First-principles data

1. ScGaAl2N4 (Pm), biaxial ε_∥ = -1%, (100) plane: DFT-PBEsol strain energy 2.471 meV atom⁻¹, mean in-plane stress (negative in compression) -3.415 GPa
2. Rb4AlGa3Si2Ge2 (Imm2), +2.4% uniaxial strain along [001], other dimensions held: PET-MAD-S 1.6+D3(BJ) (machine-learned potential) (remark: without LO-TO splitting) highest Γ-point phonon frequency 425 cm⁻¹